{"formula": "H interstitial near SiO₂ on polar-face 4H-SiC", "case": "1.2 Å into the amorphous SiO2 from interface 1, the Si face, (0001), of 4H-SiC against SiO2, bonded to 1 C at charge +2, bonded to 1 Si at charge -1", "xc": "HSE06", "remark": "one site in one model; shallow levels aren't counted; includes a wider rearrangement of the stack", "stable charge with the Fermi level at the VBM of 4H-SiC [e]": 1, "stable charge with the Fermi level at the CBM of 4H-SiC [e]": -1}